GeSn2S3Se3 in Cm, sheet, 1 layer
functional: rev-vdW-DF2
remark: doubtful
electron affinity χ: 5.54 eV